First-principles data

Task: estimate the GW (G0W0@r2SCAN) result for ordered PbSe₀.₇₅Te₀.₂₅ [P4mm].
Answer: calculated energy band gap 0.67 eV

Task: estimate the rSCAN result for zinc-blende InN (P = 15 GPa) (remark: doubtful: the gap is so narrow that the bands may be crossed or inverted).
Answer: calculated energy band gap 0.13 eV
When InN (zincblende, F-43m) at ambient pressure is measured, the band gap is 0.61 eV (direct).